Formula & Space group & System & Theory & Remark & Minimum optical phonon frequency ω_min at the Γ point (imaginary modes negative) [cm⁻¹] \\
\hline
β-moly disilicide & P6₂22 & ε_biax = +3% in the (0001) plane & DFT (PBE) & - & 185.0 \\
tetragonal palladous oxide & - & - & PET-OMat-S (machine-learned potential) & - & 159.4 \\
tetragonal ordered GeS₀.₂₅Se₀.₇₅ & P4/mmm & - & PET-OMAD-S (machine-learned potential) & - & -110.9 \\
cubic Al₄PN₃ & P4̄3m & - & r2SCAN+SOC & - & 254.6 \\
wurtzite mercury(II) sulfide & - & - & PET-MAD-S 1.6 (machine-learned potential) & - & 22.42 \\
trigonal Pb₃Cd₃Sb₂WO₁₄ & P321 & - & CHGNet 0.3.0 (machine-learned potential) & - & -50.96 \\
cubic lanthanum aluminium oxide & Pm3̄m & -4.5% [111] uniaxial strain, lateral dimensions fixed & DFT (LDA) & - & 176.8 \\
orthorhombic MnFe₂Pd₄Co₅ & Pmm2 & - & SevenNet-l3i5 (machine-learned potential) & - & -34.28 \\
SnPtSe₂S₂ & - & two-dimensional crystal, under an in-plane biaxial strain of +4.5% & DFT (PBE) & - & 84.93 \\
tetragonal RuFe₂Ni & P4/mmm & - & SevenNet-0 (machine-learned potential) & - & 155.9 \\
monoclinic Co₂Ni₂GeSi₃ & Pm & - & SevenNet-l3i5 (machine-learned potential) & doubtful: it relaxed to a cell whose proportions differ from the given one's by over 8% & 135.0 \\
tantalum disulphide (TaS₂) & - & two-dimensional crystal & BLYP & - & 170.7 \\
orthorhombic Ti₂HfVSi₈ & C222 & - & PET-MAD-S 1.6 (machine-learned potential) & - & 149.2 \\
CuPt-ordered InGaP2 & R3m & - & WC & - & 60.66 \\
Ga3AlAs4 & Amm2 & at 8 GPa & DFT (LDA) & - & 42.46 \\
LaYCO & R3m & - & MACE-MPA-0 (machine-learned potential) & - & 97.79 \\